Calculated properties

With rev-vdW-DF2//r2SCAN+rVV10, we obtain for the reaction Si-H* + Si3H8 → Si-SiH3* + SiH3(SiH3) on silicon (100) surface, 2×1 dimer reconstruction, with one hydrogen atom on each dimer atom (1.18 nm² cell) (remark: r2SCAN+rVV10 missed its lab check on barriers) a ΔE‡ (from the adsorbed state) of 2.13 eV and an E_TS relative to the separated reactants of 1.68 eV.
Calculations on the reaction C2H2N3* + H2O → triazole + OH* at a full inhibitor layer of 1,2,4-triazole (bound by triazole + OH* → C2H2N3* + H2O; 3.4 per nm²) on amorphous SiO2 film surface with an areal OH density of 4.1/nm² (1.45 nm² cell) with rev-vdW-DF2//r2SCAN+rVV10 (remark: r2SCAN+rVV10 missed its lab check on layers' densities and losses; one patch of a glass that a learned potential made; the slab has a lower form) yield a ΔE‡ (from the adsorbed state) of 0.26 eV, an E_TS relative to the separated reactants of -0.36 eV, a ΔE_r for forming the adsorbed products from the non-interacting reactants of -0.96 eV, a net reaction energy with reactants and products at infinite separation of -0.38 eV and a desorption energy E_des of the gas-phase product of 0.58 eV.